First-principles data

Compound & System & Theory & Minimum Cu-Rh distance [Å] & Bader-analysis charge state of the copper solute (negative = electrons gained) [e] & Normal expansion relative to the clean grain boundary [Å] \\
\hline
Cu at the Σ5 (310)[001] symmetric tilt grain boundary of Rh (fcc) & sitting substitutionally on Rh positions, solute excess counted as 1.09 solute atoms per nm² & DFT (r2SCAN) & 2.42 & 0.20 & -0.02 \\